Calculated properties

Si0.5Ge0.5(100)-(2×1), with one H on each dimer atom, Sn atom (in C6H18N3Sn; bonded to 3 N, and to Si of the surface) of the adsorbed product of the step Si-H* + Sn(NMe2)4 → Si-Sn(NMe2)3* + HNMe2, coverage 0.82 per nm² by r2SCAN ΔSCF on r2SCAN+rVV10 geometries (remark: its lab check passed, but had no case like this; one random arrangement of the alloy; its calibration, in a metal, may not carry over; the product may have lower forms) → binding energy Eb of the tin 3d5/2 level with respect to the vacuum level of the surface without adsorbates (calibrated to one measured line) 490.16 eV
O vacancy with added 2 H near the interface of amorphous Al2O3 on ZnO(11-20), 0.5 Å into the amorphous Al2O3 from interface 1 by DFT (r2SCAN) (remark: one site in one model; shallow levels aren't counted; the passivant doesn't stay bonded at the defect) → charge state with minimum formation energy at the ZnO VBM 4 e, thermodynamically stable charge state at EF = E_CBM in ZnO 2 e
Br-terminated Ge(100)-(2×1), one Br per dimer atom, etch step (*Ge)GeBr3 + F(g) → *Ge• + GeBr3F(g) (F• breaking the last Ge-Ge back bond; once the site has reacted with 2 Br2), 1.28 nm² cell by rev-vdW-DF2//r2SCAN+rVV10 (remark: r2SCAN+rVV10 missed its lab check on barriers; includes the strain of a crowded layer; other bonds change too; semilocal DFT tends to lower or remove radicals' barriers) → reverse reaction barrier with the products still adsorbed 4.41 eV, overall activation energy with desorption included, taken as the largest climb from any state to a later one 0.36 eV
gaseous SnCl4(NMe3), name: tetrachloro(trimethylamine)tin by binary-encounter-Bethe (BEB) theory on G0W0 levels//ωB97X-D3(BJ) (remark: this method missed its lab check) → maximum total electron ionization cross section σ_max 28.4 Å²
RhSi (Pnma, #62), Sc_Si by DFT (r2SCAN) → Bader charge on Sc 1.55 e, Sc magnetic moment 0 μB, trace of the relaxation volume tensor 8.2 Å³, d_min(Sc-Rh) 2.54 Å, d_min(Sc-Si) 2.79 Å
zircon-type ZrSiO4, N_O, net spin 0 μB at charge +5 and 1 μB at charge +4, in a metastable form at charge +4 by HISS (remark: it has rearranged away from the named sites; the same atoms are lower as another defect; an unsure charge correction; such values missed their lab check) → structural relaxation energy of the q = +5 state from the atomic positions of the q = +4 state 3.91 eV, structural relaxation energy of the q = +4 state from the atomic positions of the q = +5 state 0.61 eV
clean Ge(001)-2x1, reaction Si2H6(g) → Si2H5* + H* (dissociative adsorption; Si2H5 goes to the Ge atom and H to the B atom) at the two atoms of one dimer (bare Ge and bare B), 2.56 nm² cell by transition-state theory on HSE06-D3(BJ)//r2SCAN+rVV10 (remark: r2SCAN+rVV10 missed its lab check on barriers; a barrierless path may exist; one fragment hasn't reached its own site) → log10(k/s⁻¹) from the adsorbed state at 300 °C 11.1, log10(k/s⁻¹) from the adsorbed state at 400 °C 11.4, log10(k/s⁻¹) from the adsorbed state at 500 °C 11.6
the reaction CH3CH2I* → C2H5* + I* on Rh(111) precovered with 1.3 hfac per nm², 1.57 nm² cell, hfac: hexafluoroacetylacetonate by r2SCAN+rVV10//rev-vdW-DF2 (remark: not checked against measurements; the slab's lower magnetic state isn't used) → reaction energy for separately adsorbed reactants and products -1.40 eV